r²SCAN+rVV10 gives NbBiRbCs4O3 in No. 58 (remark: with most of the surface rearranged) a particle elongation (Gibbs–Wulff construction) of 1.31, a flatness of the minimum-surface-energy crystal shape of 1.02, a dominant facet family's share of the equilibrium crystal shape (ECS) area of 36 %, a mean specific surface energy of the Wulff polyhedron of 0.21 J/m^2, a formation energy of a 5 nm nanoparticle of -1.502 eV atom⁻¹ and an ECS sphericity of 0.92.
r²SCAN+rVV10 predicts that Mo2Li6Te3Se4 in No. 149 has a magnetization M of 0.0 Bohr magnetons per atom.
r2SCAN predicts that HgCuPd6RhRuSc10 in No. 129 has a formation energy of -0.8 eV atom⁻¹.
r2SCAN gives Pt2Pd3Y in No. 191 a formation energy of -0.6 eV atom⁻¹.
r2SCAN predicts that Ru2CuCl6 in No. 8 has a mean atomic volume of 20 A^3/atom.
r2SCAN predicts that Ta3Si2 in No. 121 has a formation energy of -0.5 eV atom⁻¹.
r2SCAN gives a (100)-oriented surface of Al2Fe2Ge in No. 12 a surface energy σ of 1.5 J/m^2.
HSE06 gives Fe4Mg11O15 in No. 71 a calculated smallest direct gap of 3.46 eV.
r2SCAN gives a (102)-oriented surface of BeGeN2 in No. 122 a surface energy σ of 2.4 J/m^2.
HSE06 predicts that berlinite-type GaPO4 has a magnetization M of 0.0 Bohr magnetons per atom.
PBEsol predicts that Ta2Th2C3 in No. 12 has a magnetization M of 0.0 Bohr magnetons per atom.
HSE06 predicts that CuBaKTeO6 in No. 44 has a calculated smallest direct gap of 2.01 eV and a calculated band gap with SOC of 1.73 eV.
r2SCAN predicts that Al2Ca2Ge2Te in No. 156 has a bulk modulus K of 55 GPa.
r²SCAN+rVV10 gives Cs3SiF7 in No. 127 a shear modulus of 13 GPa and a Young's modulus of elasticity of 35 GPa.
r2SCAN gives Ta3WNi2N in Fd-3m a formation energy of -0.6 eV atom⁻¹.
r2SCAN predicts that GaPt5Mn2 in No. 55 has a shear modulus of 74 GPa and a Young's modulus of elasticity of 198 GPa.